{"compound": "Sr₂PdIn₂Sn₄", "space_group": "I4/mmm", "method": "DFT (r2SCAN)", "mean Bader charge on strontium atoms [e]": 1.33, "mean Bader charge on palladium atoms [e]": -0.71, "mean Bader charge on indium atoms [e]": -0.06, "mean Bader charge on tin atoms [e]": -0.45}
{"compound": "CsNiTc₂O₈", "space_group": "P1̄", "method": "r2SCAN+U", "mean Bader charge on cesium atoms [e]": 0.92, "mean Bader charge on nickel atoms [e]": 1.42, "mean Bader charge on technetium atoms [e]": 2.50, "mean Bader charge on oxygen atoms [e]": -0.92}
{"compound": "MgNiGe₃", "space_group": "Cmmm", "method": "DFT (r2SCAN)", "mean Bader charge on magnesium atoms [e]": 1.64, "mean Bader charge on nickel atoms [e]": -0.63, "mean Bader charge on germanium atoms [e]": -0.34}
{"compound": "Pd₃Au₅", "space_group": "Cmmm", "method": "DFT (r2SCAN)", "mean Bader charge on palladium atoms [e]": 0.07, "mean Bader charge on gold atoms [e]": -0.04}